Calculated properties

* Hf$_{3}$IrCu$_{2}$ in P$\bar{3}$m1, gap: HSE06: an index that was given by hand (remark: with an index that was given by hand) reticle-induced offset in best focus between two pitches 12.2 nm, absorber thickness for OD = 3 at λ = 193 nm 37 nm, dense-line contrast of the mask 97.3 %, film refractive index at 193 nm 4.90, extinction coefficient k of the film at 193 nm 2.51
* Er2Rh3Si in R-3m, gap: HSE06: Meep, on PBEsol reticle-induced offset in best focus between two pitches 8.0 nm, dense-line contrast of the mask 93.9 %
* As3Te2 in R-3m, gap: HSE06: Meep, on r2SCAN+rVV10 reticle-induced offset in best focus between two pitches 15.7 nm, dense-line contrast of the mask 93.8 %
* ZrTi3N4 in Cmmm, gap: HSE06: Meep, on PBEsol reticle-induced offset in best focus between two pitches 5.5 nm, dense-line contrast of the mask 98.1 %
* Mn$_{2}$FeAl$_{3}$ in P4/mmm, gap: HSE06: Meep, on r2SCAN reticle-induced offset in best focus between two pitches 7.3 nm, dense-line contrast of the mask 93.2 %
* Sc4GeTe3 in Cmmm, gap: HSE06: Meep, on r2SCAN+rVV10 reticle-induced offset in best focus between two pitches 5.7 nm, dense-line contrast of the mask 97.3 %
* Ti$_{4}$MnPd$_{3}$ in P4/mmm, gap: HSE06: Meep, on r2SCAN reticle-induced offset in best focus between two pitches 13.5 nm, dense-line contrast of the mask 91.5 %
* VAl$_{2}$ in I4$_{1}$/amd, gap: HSE06: Meep, on r2SCAN reticle-induced offset in best focus between two pitches 8.8 nm, dense-line contrast of the mask 91.3 %
* Tc$_{2}$Co in Cmcm, gap: HSE06: an index that was given by hand (remark: with an index that was given by hand) reticle-induced offset in best focus between two pitches 8.8 nm, absorber thickness for OD = 3 at λ = 193 nm 41 nm, dense-line contrast of the mask 91.9 %, film refractive index at 193 nm 1.60, extinction coefficient k of the film at 193 nm 2.64
* Y$_{2}$ScTe$_{4}$ in C2/m, gap: HSE06: Meep, on PBEsol reticle-induced offset in best focus between two pitches 7.2 nm, dense-line contrast of the mask 94.3 %
* LaAgIn$_{5}$ in P4/mmm, gap: HSE06: Meep, on PBEsol reticle-induced offset in best focus between two pitches 18.5 nm, dense-line contrast of the mask 93.9 %
* Zr3CBi in Cmcm, gap: HSE06: Meep, on PBEsol reticle-induced offset in best focus between two pitches 7.7 nm, dense-line contrast of the mask 93.5 %